## tetragonal NbVSe5 in P4/nmm
PBEsol+DMFT results
largest paramagnetic-state d-shell local moment at long times: 0.172 μ_B
maximum equal-time d-shell moment: 1.800 μ_B
mass enhancement factor: 1.129